Calculated properties

At the RPBE on rescaled rev-vdW-DF2 geometries level, Ru substituting for one Si atom in the top layer of Si/Ti-terminated Ti$_{5}$Si$_{3}$(0001) (remark: the same calculation in rev-vdW-DF2 missed its lab check on pure metals) shows a Ru-for-Si substitution energy vs. solid ruthenium and silicon of 1.12 eV.
According to r²SCAN+rVV10 on rescaled rev-vdW-DF2 geometries, Ni(111) (FM state) with Pt on one Ni site 4.0 Å deep (remark: the same calculation in rev-vdW-DF2 missed its lab check on pure metals) has a substitution energy of Pt for Ni relative to solid Pt and ferromagnetic bulk Ni of -0.21 eV.